First-principles data

Crystal, Space group, Case, Theory, Remark, Mean electron mass [electron masses]
Li₂MnSiSe₄, "I4̄2m, no. 121", (001) in-plane biaxial strain of +1.5%, MS2, -, 1.76
HgTlN₃O₆, "R3, no. 146", -, SG4, -, 0.40
Li10SiP2Se12, P42mc, +1% uniaxial strain along [100], DFT (r2SCAN), -, 0.49
ordered Sn₀.₅Ge₀.₅O₂, "Cmmm, no. 65", (100) in-plane biaxial strain of +2.4%, DFT (r2SCAN), -, 0.20
alpha-beryllium dibromide, -, -, rev-vdW-DF2, -, 0.33
TlHBr₂, "I4/mcm, no. 140", +1.5% [110]/[001] shear strain, DFT (r2SCAN), -, 0.31
C₁₄H₁₄N₄O₆, "P1̄, no. 2", under an applied pressure of 1 GPa, MS0, -, 3.98
ordered Mg₀.₅Hg₀.₅S, "P2₁/m, no. 11", -, hybrid DFT (HSE06), -, 0.24
chalcopyrite copper gallium ditelluride, -, -, TASK, -, 0.11
Ga₆AlPSb₆, "Imm2, no. 44", (001) in-plane biaxial strain of -3%, r2SCAN+rVV10, -, 0.27
HfZr2S4Se2, P-3m1, -, TASK, -, 0.64
Ge₈H₁₉AlCl₂N₂, "P2₁, no. 4", -, DFT-LDA, doubtful, 2.02
indium chromium gallium fluoride InCrGaF₆, "C2, no. 5", -, DFT (r2SCAN), doubtful: two programs disagree under PBEsol, 1.85
NaO2I, C2/c, -, DFT (r2SCAN), -, 0.55
zinc lead sulfide ZnPb₄S₅, "R3̄m, no. 166", -, DFT (r2SCAN), -, 0.28
C₄H₅N₃O₂, "P1, no. 1", -1.5% uniaxial strain parallel to [100], r2SCAN+D3(BJ), -, 3.15